Computed values

## cubic TiCoNiAl [F-43m]
MVS results
density of electronic states g(E) within roughly 0.4 eV on either side of the Fermi level: 0.467 states/eV per atom
spin polarization around the Fermi energy: -0.83 %

## Ca4Cu8SnGeAs6 [I-42m]
HSE06 hybrid DFT results
density of electronic states g(E) within roughly 0.4 eV on either side of the Fermi level: 0.217 states/eV per atom

## ScBi [R-3m], on the lattice of AmBi
DFT-LDA results
density of electronic states g(E) within roughly 0.4 eV on either side of the Fermi level: 0.279 states/eV per atom

## hexagonal Ni$_8$PdAu$_3$ [P-6m2]
r2SCAN meta-GGA results
density of electronic states g(E) within roughly 0.4 eV on either side of the Fermi level: 1.188 states/eV per atom
spin polarization around the Fermi energy: -70.92 %
max. atomic spin moment m$_s$: 0.908 Bohr magnetons

## monoclinic TaAlSi [P2$_1$/m]
BEEF-vdW results
density of electronic states g(E) within roughly 0.4 eV on either side of the Fermi level: 0.368 states/eV per atom

## Zr4Pt4SiGe3 [Pm]
r2SCAN+SOC results
density of electronic states g(E) within roughly 0.4 eV on either side of the Fermi level: 0.252 states/eV per atom

## orthorhombic TaNb$_5$P$_6$ [Amm2], under biaxial strain of -2% in the (100) plane
DFT-LDA results
density of electronic states g(E) within roughly 0.4 eV on either side of the Fermi level: 0.306 states/eV per atom
ΔE vs. the undeformed cell: 11.94 meV/atom
mean in-plane stress σ$_∥$ (positive = tensile): -6.404 GPa

## monoclinic La$_4$Zn$_4$Mg$_3$In [Pm]
r2SCAN meta-GGA results
density of electronic states g(E) within roughly 0.4 eV on either side of the Fermi level: 0.761 states/eV per atom

## Ti5Co2 [C2/c], -1% uniaxial strain along [010]
HSE12s results
remark: doubtful: the average over energy may be far from the value at the Fermi level itself, and can even change the other way
density of electronic states g(E) within roughly 0.4 eV on either side of the Fermi level: 0.482 states/eV per atom

## trigonal Ti$_4$ZrSe$_{10}$ [P-3m1], applied [1-100]–[11-20] shear of +0.75%
DFT-LDA results
density of electronic states g(E) within roughly 0.4 eV on either side of the Fermi level: 0.397 states/eV per atom

## Hf4CoP [P4/mcc], -2.25% uniaxial strain along [001]
WC results
density of electronic states g(E) within roughly 0.4 eV on either side of the Fermi level: 0.940 states/eV per atom

## tetragonal CoIn$_3$ [P4$_2$/mnm], under biaxial strain of +1.6% in the (100) plane
r2SCAN meta-GGA results
density of electronic states g(E) within roughly 0.4 eV on either side of the Fermi level: 0.437 states/eV per atom
ΔE vs. the undeformed cell: 4.649 meV/atom
mean in-plane stress σ$_∥$ (positive = tensile): 2.157 GPa

## W3ReS7Te [P3m1]
r2SCAN+rVV10 results
density of electronic states g(E) within roughly 0.4 eV on either side of the Fermi level: 0.290 states/eV per atom

## orthorhombic Ru$_4$NiCu$_3$Al$_8$ [Amm2], biaxially strained by +1% in the (010) plane, cell otherwise fixed
BEEF-vdW results
density of electronic states g(E) within roughly 0.4 eV on either side of the Fermi level: 0.349 states/eV per atom

## tetragonal YLuCr$_2$O$_8$ [I-4m2], spin polarisation off
DFT (PBEsol) results
density of electronic states g(E) within roughly 0.4 eV on either side of the Fermi level: 0.773 states/eV per atom
total energy with respect to the ferromagnetically initialized calculation: 153.9 meV per Cr atom

## rhombohedral MgCoNi$_3$O$_8$ [R-3m], under biaxial strain of -1.5% in the (11-20) plane
DFT (PBEsol) results
density of electronic states g(E) within roughly 0.4 eV on either side of the Fermi level: 0.658 states/eV per atom
ΔE vs. the undeformed cell: 3.163 meV/atom
mean in-plane stress σ$_∥$ (positive = tensile): -3.447 GPa